Task: estimate the r2SCAN meta-GGA result for YScCF2 (P3m1, trigonal).
Answer: elastic modulus c11 238 GPa, elastic modulus c12 91.3 GPa, elastic modulus c13 91.7 GPa, elastic modulus c33 143 GPa, elastic modulus c44 97.4 GPa and elastic modulus c14 -15.5 GPa

Task: estimate the r2SCAN meta-GGA result for CsNdNb2O7 (Pmc21).
Answer: elastic modulus c44 83.2 GPa, elastic modulus c55 27.0 GPa and elastic modulus c66 25.3 GPa